Calculated properties

| Formula | System | Functional | Remark | Thermochemical threshold E_th(0 K) [eV] |
|---|---|---|---|---|
| gas-phase DI channel e⁻ + AsH₂I → 2e⁻ + AsHI⁺ + H | - | PBE0-D3(BJ)//ωB97X-D3(BJ) | not checked against measurements | 11.35 |
| the gas-phase dissociative ionization e⁻ + Ru(C2Me2)(CO)3 → Ru(CO)3 + MeC≡CMe⁺ + 2 e⁻ | C2Me2: 2-butyne | B2GP-PLYP-D3(BJ)//ωB97X-D3(BJ) | not checked against measurements | 11.37 |
| gas-phase ion-pair formation e⁻ + GeCl3(NHMe) → GeCl3⁻ + NHMe⁺ (rearranged) + e⁻ | - | B2GP-PLYP-D3(BJ)//ωB97X-D3(BJ) | not checked against measurements | 5.50 |
| gas-phase dissociative electron attachment e⁻ + SnCl4(SMe2) → SnCl3(SMe2) + Cl⁻ | - | ωB97M-V//ωB97X-D3(BJ) | not checked against measurements | -0.16 |
| gas-phase dissociative electron attachment e⁻ + Mo(EtCp)(CO)2(NO) → Mo(EtCp)(CO)(NO)⁻ + CO | - | PBE0-D3(BJ)//ωB97X-D3(BJ) | not checked against measurements | 0.84 |
| gas-phase dissociative electron attachment e⁻ + Nb(NtBu)Cl3 → Nb(NtBu)Cl2⁻ + Cl | - | B2GP-PLYP-D3(BJ)//ωB97X-D3(BJ) | not checked against measurements; a ground state's spin is unsure | 3.22 |
| ionizing collision of an electron with a free ReO₂F₂ molecule producing ReO₂F + F⁺ + 2e | - | r²SCAN-D4//ωB97X-D3(BJ) | not checked against measurements | 22.05 |
| gas-phase dissociative ionization e⁻ + HfBr(NMe2)2 → Hf(NMe2)2⁺ + Br + 2 e⁻ | - | B2GP-PLYP-D3(BJ)//ωB97X-D3(BJ) | not checked against measurements | 10.30 |
| the gas-phase ion-pair formation e⁻ + Mo(O)HCl → Mo(O)H⁺ + Cl⁻ + e⁻ | - | ωB97M-V//ωB97X-D3(BJ) | not checked against measurements | 8.95 |
| gas-phase dissociative ionization e⁻ + BH(OiPr) → BH⁺ + OiPr + 2 e⁻ | - | B2GP-PLYP-D3(BJ)//ωB97X-D3(BJ) | not checked against measurements | 14.81 |
| the gas-phase dissociative electron attachment e⁻ + WClBr4 → WClBr3⁻ + Br | - | B2GP-PLYP-D3(BJ)//ωB97X-D3(BJ) | not checked against measurements | 0.12 |
| the gas-phase ion-pair formation e⁻ + GaMe2(O2CH) → GaMe(O2CH)⁺ + CH3⁻ + e⁻ | - | ωB97M-V//ωB97X-D3(BJ) | not checked against measurements | 9.95 |
| H⁻ formation from gaseous GaH₂(AsH₃) by electron-induced ion-pair dissociation, leaving GaH(AsH₃)⁺ | - | PBE0-D3(BJ)//ωB97X-D3(BJ) | not checked against measurements | 8.57 |
| the gas-phase ion-pair formation e⁻ + RhCl(OH) → Rh(OH)⁺ + Cl⁻ + e⁻ | - | PBE0-D3(BJ)//ωB97X-D3(BJ) | not checked against measurements; a ground state's spin is unsure | 8.34 |
| gas-phase dissociative electron attachment e⁻ + LaMe2(OH) → LaMe(OH)⁻ + CH3 | - | PBE0-D3(BJ)//ωB97X-D3(BJ) | not checked against measurements | 1.92 |
| the gas-phase dissociative ionization e⁻ + Si(NH2)2 → Si(NH2) + NH2⁺ + 2 e⁻ | - | B2GP-PLYP-D3(BJ)//ωB97X-D3(BJ) | not checked against measurements | 15.30 |